First-principles data

Crystal; Symmetry; Case; Theory; Median mean free path (MFP) of heat-conducting phonons [nm]; Median velocity of the phonons responsible for heat conduction [km s⁻¹]; Median lifetime of heat-carrying phonons [ps]
Sr2GeSe4; Ama2; at 300 K; r2SCAN+rVV10; 5.7; 1.5; 3.9
trigonal rubidium gold sulfide RbAu₃S₂; P3̄m1, trigonal; calculated at 300 K; r2SCAN+rVV10; 6.5; 0.95; 6.1